Simulation summary

With r2SCAN+rVV10 with HSE06 band edges, we obtain for OsAl₂(001) grown on TaON(100), fit 2 a valence offset (film less substrate) of 2.39 eV and a conduction offset (film less substrate) of 0.346 eV.
With r2SCAN+rVV10 with HSE06 band edges, we obtain for PrScO₃(100) grown on Ge(110) (remark: 4f levels left out) a valence offset (film less substrate) of -3.86 eV and a conduction offset (film less substrate) of 1.54 eV.
Calculations on La₂Pd₂O₅(110) grown on MgO₂H₂(0001) with r2SCAN+rVV10 with HSE06 band edges yield a valence offset (film less substrate) of 2.34 eV and a conduction offset (film less substrate) of -1.35 eV.
Calculations on ZnTe(110) grown on SrCl₂(111) with r2SCAN+rVV10 with HSE06 band edges yield a valence offset (film less substrate) of 2.98 eV and a conduction offset (film less substrate) of -1.64 eV.